Simulation summary

HSE run on ordered WSe1.75S0.25, point defect Sb(W) (next to 6 Se) in a sheet, 25% Sb (remark: doubtful) finished: calculated widest gap near the Fermi level = 0.437 eV, net spin moment of the cell = 1 μB, largest spin moment on one atom = 0.257 μB
GGA-PBE run on tetragonal yttrium nickel borocarbide (I4/mmm, No. 139), point defect Mn(Ni), 10% Mn finished: density of states within about 0.4 eV of the Fermi level = 0.303 states/eV per atom
PET-OMat-S (machine-learned potential) run on cubic Ag4GdLi3 (Im-3m, No. 229) (remark: doubtful: the cell and its end members may not have kept one structure) finished: energy of mixing from GdAg and LiAg in the Pm-3m structure = 109.6 meV/atom
GGA-PBE run on BaPb (Cmcm), (010) surface, 6.5 Å film finished: work function = 2.05 eV